Relaxed structures from a DFT study of an O vacancy near the interface of monoclinic ZrO2(001) on amorphous SiO2

They can include metastable forms and reference structures, such as a clean host or a free molecule. Learned potentials proposed many of the starting structures, and made any amorphous part.

A periodic cell (O355Si78Zr100, charge -2), relaxed in HSE06:
533
Lattice="11.6852 11.6515 0 -11.4247 11.6515 0 0 0 26.6745" pbc="T T T"
O -0.949 1.862 0.139
O 0.527 4.105 0.115
O 1.047 6.75 0.115
O -3.558 8.929 0.129
O 8.001 8.864 0.115
O -8.086 11.409 0.102
O 3.472 11.396 0.099
O -0.825 13.495 0.143
O 0.668 15.77 0.098
O 3.003 20.357 0.132
O 2.938 8.635 0.176
O 1.302 18.456 0.236
O -5.302 15.712 0.275
O 6.37 15.845 0.358
O 0.636 9.342 0.528
O 2.933 13.941 0.548
O -8.647 13.953 0.518
O 0.709 21.038 0.549
O -1.835 5.366 0.572
O -3.908 11.936 0.636
O 7.658 11.917 0.647
O -1.703 17.022 0.589
Zr 5.765 11.425 0.679
Zr -5.799 11.505 0.663
O -6.114 7.102 0.84
Zr -1.456 9.094 0.99
Zr 3.648 18.478 1.033
Zr -1.38 20.73 1.029
Zr 3.973 6.932 1.092
Zr -3.758 16.32 1.211
Zr 0.797 2.266 1.287
Zr -3.714 4.527 1.289
Zr 0.935 13.902 1.273
Zr 9.321 12.453 1.427
Zr -6.697 14.864 1.421
Zr 4.926 14.861 1.433
Zr -2.27 12.529 1.458
Zr 0.176 5.666 1.611
Zr 6.83 7.862 1.637
Zr -9.133 10.19 1.584
Zr 2.431 10.159 1.58
Zr 0.252 17.296 1.638
Zr -4.696 8.065 1.691
O -10.212 11.984 1.829
O 1.334 11.971 1.812
O 3.811 16.572 1.805
O 3.744 4.992 1.89
O -5.652 9.824 1.907
O 5.888 9.819 1.864
O -3.094 14.415 1.858
O 8.514 14.368 1.855
O -0.822 7.438 2.045
O -0.684 19.083 2.057
O -1.373 10.826 2.428
O 10.21 10.816 2.429
O -5.948 13.116 2.382
O 5.644 13.134 2.413
O -3.769 6.234 2.494
O 0.912 3.821 2.59
O 3.292 8.446 2.636
O -8.246 8.46 2.611
O 1.065 15.467 2.58
O -3.456 17.844 2.633
O -2.859 8.748 2.743
O -0.636 1.774 2.793
O 8.736 8.772 2.783
O -7.675 11.052 2.829
O 3.878 11.061 2.817
O -0.505 13.432 2.785
O -5.13 15.698 2.832
O 1.896 17.987 2.822
O 1.645 6.315 2.919
O 6.499 15.703 2.878
O -1.162 5.176 3.263
O 1.242 9.826 3.296
O -3.25 12.24 3.321
O 8.325 12.225 3.316
O -7.93 14.505 3.251
O 3.697 14.527 3.274
O -0.918 16.855 3.332
O 1.384 21.482 3.307
O 5.888 7.608 3.444
O -5.617 7.665 3.536
Zr 2.672 4.683 3.724
Zr -1.973 7.043 3.736
Zr 4.915 9.426 3.711
Zr -11.207 11.669 3.699
Zr 0.349 11.66 3.683
Zr -4.205 14.025 3.693
Zr 7.34 13.967 3.734
Zr 2.791 16.306 3.733
Zr -6.676 9.444 3.779
Zr -1.869 18.715 3.767
Zr -7.42 12.73 4.043
Zr 4.14 12.709 4.05
Zr -2.814 10.413 4.103
Zr 8.746 10.396 4.106
Zr -0.604 3.417 4.185
Zr -5.181 5.757 4.198
Zr 1.792 8.011 4.164
Zr -0.468 15.059 4.193
Zr -5.045 17.387 4.167
Zr 1.916 19.671 4.164
O 2.084 12.451 4.449
O -4.835 10.127 4.492
O 6.732 10.091 4.502
O -9.472 12.434 4.472
O 4.502 17.088 4.522
O -2.619 3.068 4.559
O 4.372 5.417 4.559
O -0.24 7.628 4.617
O -2.475 14.73 4.558
O -0.072 19.283 4.631
O -0.94 10.657 5.07
O 10.622 10.659 5.081
O -5.533 13.005 5.057
O 6.03 12.99 5.074
O 1.446 15.328 5.149
O 1.297 3.684 5.157
O -3.287 5.996 5.154
O -7.889 8.333 5.199
O 3.672 8.331 5.196
O -3.136 17.64 5.213
O -0.303 1.486 5.39
O -2.517 8.457 5.417
O -7.119 10.811 5.393
O 4.444 10.805 5.371
O -0.166 13.127 5.387
O -4.745 15.464 5.413
O 6.801 15.462 5.439
O -2.371 20.109 5.442
O 2.107 6.137 5.478
O 2.234 17.775 5.454
O -7.807 13.746 5.935
O 3.753 13.723 5.945
O -0.98 4.451 6
O 1.372 9.068 5.954
O -3.204 11.416 5.953
O 8.347 11.422 5.961
O -0.835 16.067 6.029
O 1.516 20.727 5.962
O -5.551 6.665 6.093
O 6.009 6.705 6.064
Zr 1.608 1.76 6.322
Zr 6.345 11.045 6.32
Zr -5.208 11.067 6.321
Zr 1.742 13.401 6.322
Zr -3.002 4.096 6.386
Zr 3.983 6.417 6.411
Zr -0.61 8.692 6.381
Zr -2.87 15.756 6.385
Zr 4.096 18.067 6.416
Zr -0.467 20.34 6.39
Zr -1.445 12.081 6.73
Zr 10.106 12.078 6.731
Zr -6.067 14.434 6.727
Zr 5.486 14.425 6.741
Zr 0.787 5.113 6.813
Zr -3.792 7.418 6.815
Zr -8.415 9.748 6.777
Zr 3.146 9.737 6.755
Zr 0.914 16.761 6.82
Zr -3.661 19.056 6.824
O -4.767 9.211 7.147
O 2.172 11.543 7.082
O -9.376 11.554 7.1
O 4.435 4.588 7.207
O 6.801 9.212 7.165
O -2.366 13.914 7.187
O 9.19 13.921 7.19
O 4.541 16.23 7.188
O -0.137 6.92 7.287
O 0 18.565 7.295
O -0.601 10.384 7.675
O -5.177 12.735 7.687
O 6.376 12.726 7.696
O -0.466 22.038 7.68
O 1.658 3.406 7.763
O -2.926 5.724 7.812
O -7.527 8.044 7.808
O 4.03 8.047 7.81
O 1.789 15.051 7.76
O -2.786 17.369 7.84
O 0.121 1.305 8.004
O -6.707 10.613 7.979
O 4.842 10.608 7.97
O 0.253 12.95 8.001
O -4.328 15.314 8.033
O 7.225 15.312 8.041
O 2.488 5.967 8.092
O -2.109 8.263 8.087
O 2.618 17.622 8.085
O -1.967 19.91 8.103
O 2.019 9.382 8.537
O 2.151 21.039 8.549
O -2.547 11.742 8.554
O 9.012 11.743 8.559
O -7.123 14.107 8.572
O 4.438 14.111 8.583
O -0.324 4.751 8.668
O -4.845 7.1 8.73
O 6.7 7.089 8.728
O -0.18 16.404 8.682
Zr -10.45 11.217 8.921
Zr 1.11 11.207 8.914
Zr -3.442 13.553 8.936
Zr 8.112 13.551 8.942
Zr 3.355 4.251 9.014
Zr -5.832 8.891 8.98
Zr 5.723 8.889 8.977
Zr 3.48 15.9 9.013
Zr -1.233 6.575 9.115
Zr -1.103 18.225 9.126
Zr -6.686 12.271 9.309
Zr 4.874 12.263 9.309
Zr 0.162 2.933 9.412
Zr -2.102 9.937 9.377
Zr 9.453 9.935 9.38
Zr 0.292 14.578 9.411
Zr -4.394 5.261 9.462
Zr 2.514 7.631 9.472
Zr -4.261 16.91 9.469
Zr 2.642 19.284 9.48
O -8.69 11.901 9.721
O 2.866 11.903 9.709
O -4.09 9.605 9.783
O 7.466 9.596 9.792
O -1.836 2.449 9.939
O -1.705 14.1 9.936
O -6.274 16.582 9.923
O 5.278 16.591 9.913
O 0.538 7.174 9.964
O 0.672 18.827 9.972
O -0.227 10.226 10.233
O -0.098 21.879 10.237
O -4.797 12.511 10.288
O 6.762 12.508 10.292
O 2.023 3.208 10.357
O -2.544 5.426 10.449
O -7.118 7.81 10.432
O 4.437 7.81 10.432
O 2.155 14.859 10.353
O -2.411 17.078 10.465
O 0.48 0.995 10.61
O -6.355 10.304 10.565
O 5.199 10.306 10.559
O 0.612 12.642 10.607
O -4.019 14.97 10.573
O 7.533 14.971 10.575
O 2.865 5.634 10.679
O 2.994 17.285 10.676
O -1.772 7.958 10.803
O -1.638 19.607 10.813
O 2.118 8.929 11.143
O -7.072 13.293 11.109
O 4.484 13.285 11.108
O -2.518 11.05 11.182
O 9.036 11.049 11.187
O 2.251 20.581 11.15
O -0.221 3.919 11.302
O -0.087 15.56 11.307
Zr -2.27 3.666 11.633
O -4.804 6.197 11.593
Zr -9.082 12.866 11.576
Zr 2.474 12.864 11.571
Zr -2.136 15.315 11.636
O -4.673 17.851 11.594
Zr 4.75 5.977 11.667
Zr -4.43 10.541 11.653
Zr 7.126 10.536 11.657
Zr 4.882 17.629 11.665
Zr 0.114 8.322 11.755
Zr -5.248 13.877 11.819
Zr 6.307 13.873 11.82
Zr 0.245 19.974 11.762
Zr -7.687 9.55 11.929
Zr 3.866 9.547 11.923
Zr -0.722 11.63 11.877
Zr 10.831 11.632 11.879
Zr 1.571 4.629 12.067
Zr 1.701 16.279 12.066
O -3.946 8.841 12.44
O 7.612 8.84 12.449
O -8.501 11.24 12.392
O 3.048 11.236 12.384
Zr -3.074 7.103 12.452
O -6.384 15.525 12.546
O 5.169 15.523 12.541
Zr -2.942 18.751 12.456
O 1.473 6.942 12.606
O 1.605 18.589 12.606
O -0.471 9.92 12.739
O -0.338 21.574 12.742
O 2.571 2.915 12.908
O -4.184 12.344 12.927
O 7.373 12.343 12.93
O -1.733 13.293 12.887
O 9.823 13.297 12.888
O 2.699 14.564 12.902
O -7.545 7.798 13.052
O 4.008 7.801 13.052
O -6.055 10.607 13.135
O 5.498 10.607 13.131
O -3.75 14.745 13.084
O 7.804 14.745 13.084
O -2.119 4.976 13.151
O -10.746 12.27 13.225
O 0.805 12.27 13.228
O -1.984 16.623 13.156
O 3.313 5.462 13.309
O -0.984 7.118 13.255
O 3.444 17.11 13.308
O -0.851 18.768 13.262
Si 2.73 6.949 13.616
Si -7.391 14.766 13.586
Si 4.161 14.764 13.582
Si 2.861 18.597 13.617
O 0.484 4.835 13.685
O -6.632 13.255 13.657
O 4.922 13.254 13.653
Si -3.138 13.371 13.694
Si 8.417 13.372 13.694
O 0.618 16.485 13.687
Si -0.876 5.622 13.985
Si -0.742 17.272 13.989
O 1.584 9.873 14.314
Si -6.377 11.707 14.272
Si 5.177 11.707 14.269
O 1.716 21.52 14.311
O -3.393 7.007 14.451
Si -10.744 11.329 14.523
Si 0.811 11.333 14.528
O -3.263 18.652 14.455
O 2.301 7.453 15.101
O -0.685 11.057 15.14
O 10.867 11.056 15.128
O -7.625 11.154 15.099
O 3.93 11.151 15.094
O -7.463 15.229 15.09
O 4.08 15.22 15.087
O 2.429 19.101 15.101
O -3.231 13.346 15.321
O 8.323 13.349 15.322
O -5.289 11.898 15.441
O 6.264 11.901 15.439
O -1.041 5.396 15.589
Si 1.632 8.849 15.582
O -0.904 17.047 15.592
Si 1.761 20.498 15.581
O -2.481 9.148 15.699
O 9.073 9.145 15.698
O -9.931 11.989 15.783
O 1.629 11.995 15.785
Si -3.221 7.701 15.879
Si -3.092 19.348 15.881
O 0.102 8.711 16.065
Si -1.089 9.825 16.12
O 0.23 20.366 16.065
Si -0.962 21.479 16.113
Si -8.638 11.176 16.334
Si 2.921 11.179 16.333
Si -4.53 13.03 16.286
Si 7.02 13.036 16.284
O -5.432 14.374 16.531
O 6.12 14.381 16.523
Si 4.727 15.232 16.549
O -4.67 7.892 16.55
O 6.886 7.89 16.556
Si -6.822 15.229 16.555
O -9.04 9.636 16.698
O 2.516 9.64 16.699
O 4.76 5.138 16.925
O 4.876 16.797 16.905
Si -1.181 5.852 17.129
O -2.407 6.896 17.057
Si -1.049 17.502 17.131
O -2.277 18.544 17.059
O -7.942 14.572 17.506
O 3.616 14.577 17.512
O 0.192 6.558 17.615
O -1.19 10.391 17.614
O 10.359 10.411 17.6
O -8.019 11.925 17.61
O 3.549 11.929 17.605
O 0.319 18.214 17.621
O -6.906 7.724 17.726
O 4.648 7.723 17.726
O -4.192 12.392 17.733
O 7.352 12.4 17.733
Si -5.405 8.35 17.893
Si 6.147 8.354 17.895
Si 4.229 6.182 18.049
O -5.184 9.942 17.991
O 6.365 9.947 17.983
Si 4.356 17.834 18.04
O -1.42 4.69 18.278
O 2.648 6.073 18.28
O -1.287 16.335 18.274
O 2.777 17.732 18.284
Si -8.359 13.303 18.395
Si 3.206 13.302 18.397
O 1.498 1.661 18.747
O 1.638 13.301 18.749
Si -4.468 11.162 18.779
Si 7.081 11.166 18.773
Si 1.195 6.431 18.867
Si 1.322 18.082 18.873
Si -1.409 10.695 19.17
Si 10.139 10.706 19.157
O -4.865 7.737 19.306
O 6.683 7.752 19.314
O 5.006 5.721 19.383
O -3.016 10.795 19.425
O 8.533 10.8 19.415
O 5.141 17.357 19.364
O -0.631 12.061 19.529
O 10.916 12.069 19.528
O 1.262 7.811 19.683
O -7.43 13.369 19.696
O 4.135 13.372 19.698
O 1.384 19.456 19.698
Si -0.755 4.408 19.763
O 0.62 5.268 19.832
Si -0.622 16.049 19.758
O 0.749 16.913 19.832
Si 0.388 1.472 19.915
O -5.538 11.514 19.936
O 6.015 11.51 19.936
Si 0.526 13.114 19.915
O -0.608 21.176 20.039
O -0.382 2.873 20.059
O -0.729 9.522 20.063
O -0.245 14.516 20.05
Si -5.38 6.471 20.168
Si 6.174 6.487 20.182
O -4.141 5.484 20.409
O -4.007 17.156 20.417
O -9.732 10.204 20.514
O 1.835 10.204 20.516
Si 0.724 9.014 20.591
Si 0.837 20.67 20.586
Si -6.587 12.457 20.719
Si 4.975 12.459 20.723
O -1.733 4.838 20.981
O -1.605 16.466 20.974
O -10.235 12.635 21.257
O 1.326 12.634 21.26
O -5.622 13.434 21.549
Si -3.191 5.019 21.629
O -6.056 6.868 21.593
O 5.509 6.878 21.613
Si -9.332 11.32 21.637
Si 2.23 11.32 21.64
O -7.73 11.643 21.568
O 3.831 11.649 21.575
O 5.949 13.429 21.553
Si -3.058 16.665 21.628
O 0.604 8.562 22.143
O -6.199 15.916 22.094
O 5.388 15.909 22.099
O 0.685 20.235 22.14
O -3.683 15.26 22.207
O 7.896 15.255 22.214
Si -5.195 14.693 22.445
Si 6.385 14.683 22.451
Si 5.085 5.761 22.711
Si 5.206 17.408 22.695
O -3.206 6.197 22.762
O -3.032 17.833 22.77
O -9.781 10.685 23.077
O 1.783 10.687 23.08
O 3.714 17.532 23.239
O 3.622 5.932 23.309
Si 0.822 9.413 23.509
Si 0.909 21.089 23.501
O -5.491 5.91 23.96
O -0.615 9.91 24.028
O -5.391 14.138 23.956
O 6.191 14.131 23.964
O -5.312 17.51 23.952
O -0.506 21.622 24.032
Si -4.077 6.652 24.075
Si -3.918 18.284 24.073
O -4.325 8.225 24.319
O 7.249 8.204 24.301
O -1.179 12.344 24.424
O 10.34 12.391 24.449
O -0.105 3.011 24.518
O -3.132 10.46 24.55
O -0.083 14.648 24.52
O 1.851 16.353 24.459
O 1.755 4.864 24.575
O 8.409 10.455 24.561
O 1.429 8.506 24.693
O -7.918 13.103 24.651
O 3.679 13.097 24.684
Si 3.361 16.847 24.677
O 1.473 20.152 24.686
Si 3.297 5.267 24.768
O -0.781 5.496 24.852
Si -1.611 10.84 24.878
Si 9.915 10.879 24.897
O -0.617 17.173 24.864
Si -6.632 14.088 24.977
Si 4.954 14.095 24.992
O -7.287 15.552 25.022
O 4.301 15.564 25.006
Si 0.367 4.418 25.193
Si 0.47 16.029 25.169
Si -0.337 1.637 25.302
Si -0.225 13.266 25.305
O -3.325 6.06 25.379
Si -4.165 9.487 25.351
Si 7.392 9.455 25.356
O -3.175 17.7 25.394
O -5.496 10.295 25.746
O 6.059 10.269 25.73
O -10.291 12.676 25.744
O 1.278 12.727 25.751
O 3.588 17.869 25.848
Si -1.783 6.255 25.869
O 3.685 6.263 25.931
Si -1.633 17.905 25.887
O -1.397 7.785 26.077
Si -8.66 12.738 26.055
Si 2.912 12.739 26.075
O -1.192 19.42 26.096
Si 1.453 8.226 26.296
Si 1.498 19.946 26.292
O -6.218 13.431 26.412
O -1.465 10.825 26.487
O 10.054 10.845 26.51
O 5.387 13.516 26.451
